Simulation summary

Compound	Symmetry	Method	Formation energy [eV/atom]
GdNiSn	Pnma	r2SCAN	-0.65
tetragonal GdB9	P4/mmm	r2SCAN	-0.31
hexagonal Re2Hf5	P63/mmc	r2SCAN	-0.09
rhombohedral Lu2LiCsSe4	R-3m	r2SCAN+rVV10	-1.93